Computed values

| compound | symmetry | case | theory | calculated band gap [eV] |
|---|---|---|---|---|
| C23H25NO4 | P-1 | at 2 GPa | r²SCAN | 2.05 |
| Mg₄RhPd₂Ag | R-3m, no. 166 | - | HSE06 | 0.00 |
| BaSnF₆ | Fm-3m, no. 225 | +1.6% biaxial strain parallel to (111) | B3LYP | 8.25 |
| CsRbIn2Br4 | C2 | C2 order with 100% unlike pairs | HSE06 | 2.86 |
| Cd₆SSe₄Te | P3m1, no. 156 | - | sX-LDA | 0.00 |
| ScSeF | P6₃mc, no. 186 | - | HSE12 | 3.21 |
| ordered Zn₀.₅Mg₀.₅Se | Cm, no. 8 | ordered Pm structure | PBEsol | 1.57 |
| Cu2HgTiS4 | I-42m | +2.25% uniaxial strain along [100] | PBE0 | 1.94 |